pristine Ta(110), surface Ta atom (bonded to 10 Ta, and to Al of the adsorbate; level with the adsorbate-free surface's top heavy atom) beside the adsorbed product of the step AlCl3 → AlCl2* + Cl*, surface concentration Γ = 0.81 nm⁻² by PBEsol ΔSCF on r²SCAN+rVV10 geometries (remark: its lab check passed, but had no case like this; the product may have lower forms) -> core-level Ta 4f7/2 binding energy (from the Fermi level, calibrated to one measured line) 21.72 eV, core-level Ta 4f7/2 binding-energy shift (relative to the substrate's own line) 0.15 eV
(110) surface of molybdenum, initially bare, with 10.7 nitrogen atoms added per square nanometer, recoil ejection of N from the surface, PKA: N with 3 N–Mo bonds to the surface, depth from topmost atom: 0.33 Å, direction: outward normal, cell: 0.84 nm², temperature: 0 K by RPBE on r²SCAN geometries (remark: the same calculation in r2SCAN missed its lab check on differences between elements' cohesive energies) -> frozen-atom removal energy (to take neutral N far away with every atom frozen) 6.80 eV
AlHF(ads) → AlH(ads) + F(ads) on Al-terminated D023-ZrAl3(110) by optB88-vdW//rev-vdW-DF2 (remark: this method puts whole depositions too far uphill) -> reaction energy (each species adsorbed separately) 0.17 eV
Rh (Fm-3m), (111) cleavage through a layer of interstitial H, 5.33 H atoms/nm² (1 per 3 primitive surface cells), charge-neutral supercell, cleaved between atomic layers 2.19 Å apart by r²SCAN+rVV10 on r²SCAN geometries (remark: r2SCAN probably overstates the clean faces' magnetism) -> change in the relaxed work of separation per H atom (its segregation energy from the crystal to the new surface, negative if it embrittles) -0.85 eV, relative change in the relaxed work of separation (from the pure crystal's) -13.6 %
4H-SiC (P63mc), Ga on Si's site next to Mg on Si's site, 4H polytype, charge 0, Cs symmetry, local vibrational mode: the 2nd highest of 3, mostly of atoms other than the defect's Mg, in a phonon gap by HSE06 at r²SCAN's lattice (remark: its lab check passed, but had no case like this) -> harmonic wavenumber 649 cm-1
gas-phase adduct of RhF6 with CH3OH preceding protonolysis to Rh(CH3O)F5 and HF, quartet state by ωB97M-V//ωB97X-D3(BJ) (remark: not checked against measurements) -> enthalpy at 298 K relative to the separated reactants -156.1 kJ/mol
reaction Mo((CH3)3CN)(N(CH3)2)2* → Mo((CH3)3CN)(N(CH3)2)* + N(CH3)2* on Mo/Si-terminated tetragonal MoSi2(110) by harmonic transition-state theory on r²SCAN+rVV10//rev-vdW-DF2 (remark: the same calculation in rev-vdW-DF2 missed its lab check on barriers) -> log10 of the forward rate constant in s⁻¹ (200 °C) 6.2, log10 of the forward rate constant in s⁻¹ (300 °C) 7.5, log10 of the forward rate constant in s⁻¹ (400 °C) 8.4, log10 of the backward rate constant in s⁻¹ (300 °C, per site at unit coverages) 5.4
heterostructure of SiO2 on 4H-SiC with (1-100) substrate orientation, C atom (bonded to 1 C at 1.55 Å and 3 Si at 1.89 to 1.94 Å; bonded to the added C; 1.3 Å into the 4H-SiC from the interface) at C on Si's site (charge -1; spin moment 1 μB; 2.3 Å into the 4H-SiC from the interface) in a stack by PBEsol ΔSCF on HSE06 geometries (remark: atoms' shifts narrowly missed their lab check; one small model of the interface; the mean of any spin-split line) -> core-level C 1s binding-energy shift (relative to the same atom without the defect) 0.15 eV
aqueous Ge–Si oxidation reaction between H2SO5 and the GeH(SiH3)2–SiH3 molecular cluster model of SiGe, 3 additional explicit water molecules, 1 M preassociated etchant, single-step oxidation by ωB97M-V/SMD//B3LYP-D4 (remark: this method missed its lab check; probably too high, as this functional overestimates saddles with a long O-O bond) -> Gibbs energy of the transition state relative to the separated reactants (Ge-O forms, Si-O forms, Ge-Si breaks, O-O breaks and H transfer, 25 °C) 134.3 kJ/mol
SiO2/Si0.5Ge0.5(001) interface with the Si0.5Ge0.5 strained to Si, Si dangling bond (backed by two Si and one Ge, a model of the Pb1 centre) near the interface, 1.0 Å into the Si0.5Ge0.5 from interface 1, total charge 0, reaction: Si• + HF → Si-F + H by HISS (remark: one path at one site in one model; a route with other bond changes is lower; the released atom ends up bonded, not free; not checked against measurements) -> energy of the transition state relative to the neutral dangling bond alone and HF in the gas 1.87 eV
amorphous oxide with a metal composition of In:Ga:Zn = 1:3:6, Ga atom (bonded to 4 O; 3.28 Å from the defect) at an O vacancy with one H 2.9 Å away (charge -1; as H on metal; the missing O was bonded to 1 Ga and 2 Zn; the metals nearest to the vacant site are Ga at 1.5 Å, Zn at 1.7 Å, Zn at 1.8 Å, Zn at 2.7 Å and Ga at 3.3 Å) by LAK on r²SCAN geometries (remark: such values missed their lab check; a learned potential made the glass; metals trap two of the electrons, and in HSE06 such forms are almost never as stable as charge +1) -> quadrupole coupling C_Q of ⁷¹Ga 26.3 MHz
180° ferroelectric domain wall lying in the (11-20) plane of wurtzite CuBr, armchair boundary between domains of opposite polarity by LDA on r²SCAN+rVV10 geometries (remark: not checked against measurements; the functionals may have ended in unlike forms of the wall; a lower form on the path isn't counted) -> wall energy -11.1 mJ/m²
reactant complex of the protolysis reaction SnCl2 + (CH3)2NNH2 → Sn(CH3N(CH3)NH)Cl + HCl in the gas phase, 2S+1 = 1 by PBE0-D3(BJ)//ωB97X-D3(BJ) (remark: not checked against measurements) -> enthalpy at 298 K relative to the separated reactants -114.0 kJ/mol
NbB2 (P6/mmm), vacancy-assisted Rh migration, on the Nb sublattice, in a pair with one Nb vacancy by PBEsol on r²SCAN geometries (remark: the same calculation in r2SCAN missed its lab check) -> activation energy of diffusion at a fixed vacancy concentration 4.91 eV
α-cristobalite SiO2(101) with 4.9 single silanols per nm², band of the O-H stretch of OH bonded to Hf (the 2nd highest in wavenumber of 3 such; one mode per cell) at the reacting site before the step Hf-O-H* + AlMe3 → Hf-O-AlMe2* + CH4 (earlier: HfCl4 binds at O-H and loses Cl as HCl, then H2O replaces the grafted group's Cl with OH, releasing HCl (three times)), 1.6 nm² cell by GGA-PBEsol (remark: not checked against measurements) -> infrared intensity (per cell, field normal to the surface) 0.8 km/mol
tetragonal (P42/nmc) HfO2 with Be on 3.12% of the cation sites and compensating vacancies on 1.56% of the O sites, clamped to the polar phase's (111) plane at 0% biaxial strain, in its own lowest orientation, one quasi-random Hf31BeO63 cell by r²SCAN (remark: the same calculation in r2SCAN+rVV10 missed its lab check; the tetragonal cell is distorted, and is tetragonal only on average) -> energy relative to the polar Pca21 film 26.9 meV per formula unit